Computed values

According to LDA, perovskite-structured BaSnO₃ (monodomain epitaxial (111) film, misfit strain -2%, C2/c symmetry, a ≤ b ≤ c in pseudocubic notation, at 0 K and constant strain) (remark: not checked against measurements; its symmetry isn't settled) has an average static dielectric constant of 18.3, an out-of-plane static dielectric constant of 19.5, an a-axis static dielectric constant of 18.4, a static permittivity in the b direction of 18.4 and a static dielectric tensor component εcc of 18.1.
At the rev-vdW-DF2//r2SCAN+rVV10 level, HCl on fluorinated cubic bixbyite In₂O₃(111) with F_br at 3.4 nm⁻² (adsorbed without dissociation, 0.56/nm²) (remark: not checked against measurements; at best metastable, as a reacted form is lower in r2SCAN+rVV10) shows an adsorption energy, negative when adsorption is favourable of -0.17 eV.
According to PBEsol, Ga-doped rutile TiO₂ with 2 Ga replacing Ti and 1 O vacancy per 8 formula units (single-domain (110) thin film coherent with SnO₂, at 0 K and constant strain, energetically preferred among sampled configurations, P1 structure, axes a ≤ b of the rutile parent cell) (remark: the same calculation in r2SCAN+rVV10 missed its lab check; for one orientation of the dopants; the cell is polar, so this may be a frozen ferroelectric's response; r2SCAN+rVV10 missed a lab check of how strain shifts anatase's soft mode; undoped rutile TiO2 comes out much too soft) has an out-of-plane induced polarization at 1 MV/cm (softer sense) of 2.99 μC/cm2 and an out-of-plane Wst at 1 MV/cm (softer field polarity) of 1.48 J/cm³.
According to transition-state theory on r2SCAN-D4//ωB97M-V, the gas-phase reaction InH2(iPr) → InH + C3H8 (remark: not checked against measurements; a structure keeps a stray imaginary mode; a lower saddle may have been missed) has a log10 of the high-pressure-limit unimolecular rate constant k∞ in s⁻¹ at 200 °C of -9.0, a log10 of the high-pressure-limit unimolecular rate constant k∞ in s⁻¹ at 300 °C of -5.1 and a log10 of the high-pressure-limit unimolecular rate constant k∞ in s⁻¹ at 400 °C of -2.4.
At the LDA on r2SCAN+rVV10 geometries level, a free-standing (11-20) film of 5 cation layers cut from α (corundum, R-3c) Al2O3 (indexed on a 4.8 × 4.8 × 13.0 Å cell, bare) (remark: not checked against measurements) shows a γ_surf (mean of both faces) of 2.40 J/m^2, an energy relative to the bulk α (corundum, R-3c) phase of 533.4 meV per cation and a vacuum-level difference ΔE_vac between the two sides (absolute value) of 0.00 eV.
At the HSE06 level, Rh_{C} in 4H-SiC in P6₃mc, hexagonal (Wyckoff 2a site, 4-fold coordinated by Si, mean neighbour distance 1.89 Å) shows a Rh–Si nearest-neighbour bond length for charge +1 of 2.19 Å, an off-center displacement of Rh (charge state +1) of 0.37 Å, a Rh–Si nearest-neighbour bond length for charge 0 of 2.20 Å, an off-center displacement of Rh (charge state 0) of 0.48 Å, a Rh–Si nearest-neighbour bond length for charge -1 of 2.21 Å and an off-center displacement of Rh (charge state -1) of 0.57 Å.
At the B2GP-PLYP-D3(BJ)//ωB97X-D3(BJ) level, the gas-phase dissociative ionization e⁻ + RuCp(allyl) → Ru(allyl) + Cp⁺ + 2 e⁻ (remark: not checked against measurements) shows an Eth (thermochemical, 0 K) of 12.84 eV.
At the r²SCAN level, NbC in Fm3̄m, cubic shows a frozen-ion bulk modulus K (uniform strain) of 312 GPa.
At the HSE06 level, Ag_{Ga} in ZnGaInO₄ in P2/m, monoclinic (Ga and Zn ordered in rows, charge +1, spin 1/2, about Cs symmetry, nucleus: Zn with 4 O at 1.95 to 1.99 Å, 1.99 Å from the atom with the most spin, mean of 2 alike) (remark: the isotropic part lacks core polarization) shows an isotropic part of the zinc-67 hyperfine coupling of -14.1 MHz and a ⁶⁷Zn dipolar hyperfine coupling T (A∥ = a_iso + 2T) of 2.16 MHz.
At the rev-vdW-DF2 level, the transition state for O diffusion into Al-terminated Al₃Ta(110) (the most weakly bound atom of an adsorbed layer of 4.3 O atoms/nm² (3 per cell), with the others left on the surface, between its most stable site up to 2.15 Å deep and that 2.15 to 5 Å deep) shows a z(O) − z(top atoms of clean surface) of -2.90 Å, an O–Al nearest-neighbour distance of 1.78 Å, a distance d_O–O to the nearest neighbouring O of the overlayer of 4.65 Å and a partial charge on O from Bader analysis of -1.75 e.
At the transition-state theory on optB88-vdW//r2SCAN+rVV10 level, the reaction Ru(tmm)(CO)3 → C7H5O3Ru* + H* (by C-H scission; Ru(tmm)(CO)3 = tricarbonyl(trimethylenemethane)ruthenium) at a full inhibitor layer of acetylacetone (enol) (bound by Hacac → C5H7O2* + ½ H2; 2.7 per nm²) on clean W(110) surface (in-plane cell area 1.48 nm², pressure of the gas 10 Pa) (remark: not checked against measurements; from a constrained structure, not a true saddle; the top may be a constrained point on the way into the layer; with estimated vibrations) shows a log10 of the forward rate constant from the adsorbed state (s⁻¹) at 250 °C of -15.2.
At the ωB97M-V/SMD//B3LYP-D4 level, Si–Si hydrolysis of SiH(SiH₃)(OH)-SiH₃ (silicon cluster model, aqueous, H₃PO₄-assisted) (3 additional explicit H₂O, etchant at 1 mol L⁻¹, associative reaction path) (remark: this method missed its lab check) shows a G(reactant complex) − G(separated reactants) at 25 °C of 15.6 kJ mol⁻¹, a ΔG‡(TS1) vs. separated reactants (Si–O formation + H transfer, 25 °C) of 94.5 kJ mol⁻¹, a Gibbs free energy of the intermediate (adduct) relative to the separated reactants at 25 °C of 94.1 kJ mol⁻¹, a free energy of the second transition state (Si–Si bond breaking, 2 hydrogen transfers) with respect to the isolated reactants at 25 °C of 105.7 kJ mol⁻¹ and a Gibbs energy ΔG of the post-reactive complex relative to the reactants at infinite separation (25 °C) of -70.1 kJ mol⁻¹.
At the optB88-vdW//rev-vdW-DF2 level, SiClCH₃* → SiCH₃* + Cl* on Ru(0001) (remark: the same calculation in rev-vdW-DF2 missed its lab check) shows an intrinsic activation energy of the surface step, from the adsorbed reactant of 0.05 eV.
At the r2SCAN-D4//PBE0-D3(BJ) level, the gas-phase reaction MoO2Cl2 + NH3 → MoO2Cl(NH2) + HCl (remark: not checked against measurements) shows a molar enthalpy of reaction, Δ_rH_m, at 298 K of 45.6 kJ mol⁻¹.
According to rev-vdW-DF2, the MoSi₂(101̄1) surface reaction CHNH₂* → CHNH* + H* (hexagonal crystal structure, Si-terminated slab) (remark: not checked against measurements) has a ΔrE for separately adsorbed species of -0.64 eV.
At the LAK on r2SCAN geometries level, an O atom (bonded to 2 In and 1 Ga; 3.38 Å from the defect) at interstitial H (charge -1; as a hydroxyl; nearest metals In at 2.7 Å, In at 2.7 Å, Ga at 2.9 Å, In at 3.0 Å and In at 3.0 Å) in non-crystalline In-Ga oxide of metal composition In:Ga = 1:1 (remark: such values missed their lab check; a learned potential made the glass; metals trap two of the electrons, and in HSE06 such forms are almost never as stable as charge +1) shows a NQCC C_Q for ¹⁷O of 4.11 MHz.
According to r²SCAN, an O atom (bonded to 2 In and 1 Ga; to 3 In and 1 Ga without the defect; 2.71 Å from the defect) at an O vacancy (charge 0; the missing O was bonded to 1 In and 2 Ga; nearest metals Ga at 2.0 Å, In at 2.1 Å, Ga at 2.3 Å, In at 2.4 Å and In at 3.2 Å) in amorphous In-Ga oxide (In:Ga = 2:1) (remark: not checked against measurements; a learned potential made the glass; with the core hole its sign may differ) has a ΔEB(O 1s, initial state) with respect to the pristine-film O average of -0.09 eV and a defect-induced initial-state shift in the O 1s binding energy of the same atom of -0.29 eV.
According to HSE06 on r2SCAN+rVV10 geometries, an Mg_Al + O_N complex at the (213̄0)-plane 180° domain wall in wurtzite AlN (IDB*-type boundary kinked every 2½ cells, advancing by displacement of its kinks, defect in the 0 charge state occupying (0.333, 0.667, 0) and (0.333, 0.667, -0.5) of the non-polar parent structure's cell, 82 Å² of wall per defect) (remark: not checked against measurements) has an energy barrier for the DW to step through the point defect, easy direction of motion of 0.521 eV, an Ea for the wall step through the defect, harder direction of 0.808 eV, an overall DW propagation barrier across the defect site (easier direction) of 1.216 eV, an overall energy barrier for the domain wall to pass the defect, harder direction of 1.612 eV and a total barrier to moving the same area of domain wall with no defect present of 1.011 eV.
At the r²SCAN level, Mo2CoB2 in Immm (remark: not checked against measurements) shows an area fraction of open FS sheets of 86 % and a fraction of the total Fermi surface area in closed hole pockets of 14 %.
According to transition-state theory with Eckart tunneling on ωB97M-V//ωB97X-D3(BJ), the gas-phase silylation Ru(acac)2(CO)2 + Si2H6 → Ru(SiH3)(acac)(CO)2 + SiH3OC(CH3)(CHC(CH3)(O)) (acac: acetylacetonate) (remark: not checked against measurements; part of the path wasn't followed, so the barrier may be higher; a far lower saddle may exist) has a log₁₀[k∞(100 °C)/(cm³ molec⁻¹ s⁻¹)] of -34.0, a log₁₀[k∞(200 °C)/(cm³ molec⁻¹ s⁻¹)] of -30.0, a log₁₀[k∞(300 °C)/(cm³ molec⁻¹ s⁻¹)] of -27.4 and a log₁₀[k∞(400 °C)/(cm³ molec⁻¹ s⁻¹)] of -25.5.
According to HISS, an O vacancy with added 2 H near the interface of amorphous Al2O3 on amorphous InGaZnO4 (1.4 Å into the amorphous Al2O3 from interface 2) (remark: one site in one model; shallow levels aren't counted; the passivant doesn't stay bonded at the defect; includes a wider rearrangement of the stack) has a stable charge state q at EF = EV (amorphous InGaZnO₄) of 4 e and a defect charge state with the Fermi level at the conduction band edge of amorphous InGaZnO₄ of 2 e.
At the ωB97M-V//ωB97X-D3(BJ) level, the gas-phase dissociative electron attachment e⁻ + MeNHNH2 → CH3NNH2 + H⁻ (parent molecule: methylhydrazine) (remark: not checked against measurements) shows an Eth (thermochemical, 0 K) of 2.52 eV.
According to harmonic transition-state theory on optB88-vdW//rev-vdW-DF2, the elementary step cyclo[C(CH₂CH₃)(O)CHCHCHCH]* → (EtCp)* + O* over Ni(111) (remark: the same calculation in rev-vdW-DF2 missed its lab check on barriers) has a lg(k_fwd/s⁻¹) at 200 °C of 10.1, a lg(k_fwd/s⁻¹) at 300 °C of 10.7, a lg(k_fwd/s⁻¹) at 400 °C of 11.1 and a log10 of the reverse rate constant in s⁻¹ at 300 °C, per site at unit coverages of 1.2.
According to rev-vdW-DF2, C₂H₅(ads) → CH₃(ads) + CH₂(ads) on δ-Ni₂Si(100) with Ni termination, axes b < a < c has a transition-state C–C bond length for the bond being broken of 2.12 Å, an abs(ν_imag) at the TS, rigid slab of 358 cm^-1, a net Bader charge of the adsorbate at the transition state of -0.70 e and a ZPE difference between transition state and initial state of -0.08 eV.